- awaruite (FeNi3), (111) surface: PET-MAD, on structures that it relaxed and DFT didn't (remark: on (111), next to Fe) barrier to splitting adsorbed H2 by a learned potential, which relaxed the structures 0.00 eV, transition-state energy for splitting H2 by a learned potential, which relaxed the structures -0.85 eV